Simulation summary

| Formula | Symmetry | Case | Functional | Remark | Result |
|---|---|---|---|---|---|
| polar orthorhombic (Pca21) ZrO<sub>2</sub> with Lu on 12.5% of the cation sites and Ta on 12.5% of the cation sites | - | zero stress, one Zr<sub>24</sub>Lu<sub>4</sub>Ta<sub>4</sub>O<sub>64</sub> SQS supercell, coherent switching path through the t-phase | r²SCAN+rVV10 | not checked against measurements | energy barrier for polarization reversal 40.1 meV per formula unit; E<sub>reversed</sub> − E<sub>initial</sub> (dopants fixed in place) -0.8 meV per formula unit; half the switched polarization along c 53.4 μC cm⁻² |
| gas-phase negative ion formation via e⁻ + C<sub>2</sub>F<sub>3</sub>I → CFICF + F⁻ | - | parent molecule: trifluoroiodoethylene | PBE0-D3(BJ)//ωB97X-D3(BJ) | not checked against measurements | thermochemical threshold at 0 K 2.07 eV |
| monoclinic HfO<sub>2</sub> | P2<sub>1</sub>/c | interstitial F adjacent to interstitial H, charge +1, spin 1/2, about C1 symmetry, nucleus: Hf with 7 O at 2.05 to 2.32 Å and 1 F at 2.22 Å, 2.21 Å from the atom with the most spin | HSE06 | the isotropic part lacks core polarization | smallest-magnitude principal value of the ¹⁷⁷Hf hyperfine tensor -6.79 MHz; ¹⁷⁷Hf principal hyperfine coupling constant (middle by magnitude) -9.32 MHz; ¹⁷⁷Hf A-tensor eigenvalue of largest magnitude -9.97 MHz |
| gaseous Si(iPr)F3 | - | name: trifluoro(isopropyl)silane | ωB97M-V//ωB97X-D3(BJ) | not checked against measurements; the ion is at best metastable | VDE of the anion 1.54 eV |
| amorphous InGaZnO4 with 6.9 OH per nm² | - | MoO2Cl2 adsorbed, 1.16 nm² cell | transition-state theory on ωB97M-V//r²SCAN+rVV10 | not checked against measurements; one patch of a glass that a learned potential made; the adsorbed molecule has a nearly broken bond; the slab has a lower form | activation energy for molecular desorption from the Arrhenius equation at 250 °C 1.96 eV; decadic logarithm of the molecular desorption rate constant in s⁻¹ at 150 °C -4.0; decadic logarithm of the molecular desorption rate constant in s⁻¹ at 250 °C 0.4; decadic logarithm of the molecular desorption rate constant in s⁻¹ at 350 °C 3.5; decadic logarithm of the molecular desorption rate constant in s⁻¹ at 450 °C 5.6 |
| Br-loss channel forming AsHBr⁻ in DEA to gaseous AsHBr<sub>2</sub> | - | - | B2GP-PLYP-D3(BJ)//ωB97X-D3(BJ) | not checked against measurements | thermochemical threshold at 0 K 1.02 eV |
| a-SiO<sub>2</sub> with a surface OH coverage of 4.1 per nm² | - | reaction O-H* + Hf(OtBu)4 → O-Hf(OtBu)3* + tBuOH (Hf(OtBu)4 = tetrakis(tert-butoxo)hafnium) at a full inhibitor layer of (dimethylamino)trimethylsilane (bound by SiMe3(NMe2) + H* → SiC3H9* + C2H7N; 2.8 per nm²), less one molecule per cell,, 1.45 nm² supercell, gas pressure 10 Pa | transition-state theory on rev-vdW-DF2//r²SCAN+rVV10 | not checked against measurements; one patch of a glass that a learned potential made; the slab has a lower form; with estimated vibrations | log₁₀ of the net reaction rate per surface site (s⁻¹) at 150 °C, side reactions ignored -6.3; log₁₀ of the net reaction rate per surface site (s⁻¹) at 250 °C, side reactions ignored -6.3; log₁₀ of the net reaction rate per surface site (s⁻¹) at 350 °C, side reactions ignored -6.3 |
| CsCl-type AlRu | - | Zr-for-Al substitution | PBEsol | not checked against measurements | Ω<sub>rel</sub> 7.9 Å³; dE_f/dε for biaxial strain in the (001) plane, tension positive -114 meV/%; strain coefficient of the formation energy for uniaxial stress along [100], tension positive -39 meV/% |
| gaseous ZnHF | - | name: fluorohydridozinc | binary-encounter-Bethe (BEB) theory on Hartree-Fock orbitals with an ωB97M-V threshold | not checked against measurements | electron-impact total ionization cross section (TICS) at 15 eV 0.201 Å²; electron-impact total ionization cross section (TICS) at 20 eV 0.940 Å²; electron-impact total ionization cross section (TICS) at 30 eV 2.16 Å²; electron-impact total ionization cross section (TICS) at 50 eV 3.38 Å²; electron-impact total ionization cross section (TICS) at 70 eV 3.85 Å²; electron-impact total ionization cross section (TICS) at 100 eV 4.04 Å² |
| gas-phase dissociation AlCl2(NEtMe)⁺ → AlCl2⁺ + NEtMe | - | - | ωB97M-V//ωB97X-D3(BJ) | not checked against measurements | dissociation energy D_0 3.48 eV |
| β-phase Si<sub>3</sub>N<sub>4</sub>(0001) with surface group densities of 6.0 nm⁻² (NH<sub>2</sub>) and 6.0 nm⁻² (NH) | - | reaction N-H* + Ta(NtBu)(NEt2)3 → N-Ta(NtBu)(NEt2)2* + HNEt2 (first ligand exchange), 1.50 nm² supercell | rev-vdW-DF2//r²SCAN+rVV10 | r2SCAN+rVV10 missed its lab check on barriers | ΔE‡ (from the adsorbed state) 1.45 eV; apparent activation energy (TS relative to the separated reactants) 0.63 eV; reverse activation barrier measured from the adsorbed final state 0.50 eV |
| baddeleyite-type TiO2 with 2 Hf for Ti in 8 formula units | - | single quasirandom atomic arrangement, relaxed to σ<sub>ij</sub> = 0 | r²SCAN+rVV10 | not checked against measurements; these methods wrongly put other TiO2 phases below rutile; the baddeleyite-type cell's phonons weren't tested | ΔE vs. rutile 12.1 meV per formula unit |
| Ru | P63/mmc | step along [0001] on the (10-10) surface, unreconstructed, terrace ending in a close pair of planes, one layer high, from the vicinal (3-1-20) surface with terraces 6.7 Å wide, lowest-energy edge termination in PBEsol, whose least coordinated atom is Ru with 7 neighbours | LDA on rescaled PBEsol geometries | the same calculation in r2SCAN+rVV10 missed its lab check | energy to form one repeat length of step edge 1173 meV; step energy per unit length 278.0 meV/Å |
| polar orthorhombic (Pca21) Hf<sub>0.5</sub>Zr<sub>0.5</sub>O<sub>2</sub> with Al on 6.25% of the cation sites and W on 3.12% of the cation sites | - | fully relaxed Zr<sub>15</sub>Hf<sub>14</sub>Al<sub>2</sub>WO<sub>64</sub> supercell, one special quasi-random structure | PBEsol | - | mean static dielectric constant at fixed strain 25.5; ε<sub>a</sub> at fixed strain (static, long axis) 20.9; strain-clamped static dielectric constant ε<sub>bb</sub> 28.2; ε<sub>c</sub> at fixed strain (static, polar axis) 27.5 |
| aqueous-phase F⁻ attack that cleaves the Si–N bond of the SiN_x model cluster Si(NHSiH<sub>3</sub>)<sub>2</sub>F-NHSiH<sub>3</sub> | - | 3 added explicit waters, c(etchant) = 1 mol/L, along the associative path | B3LYP-D4/C-PCM | this method missed its lab check; ωB97M-V's Si-N barriers are far below those from measured etch rates | Gibbs free energy increase at 25 °C between the two points that define the ωB97M-V barrier 105.4 kJ mol⁻¹ |
| β-Ga2O3 | C2/m | Mg on Ga's site, charge +1, spin 1, on the Ga site with 6 O at a mean 2.00 Å, about C1 symmetry, nucleus: Ga with 4 O at 1.81 to 1.92 Å, 1.92 Å from the atom with the most spin | DD-PBE0 on HSE06 geometries | the isotropic part lacks core polarization | ⁶⁹Ga isotropic hyperfine coupling -38.8 MHz; anisotropic part (A∥ − a<sub>iso</sub>)/2 of the ⁶⁹Ga hyperfine interaction 1.08 MHz |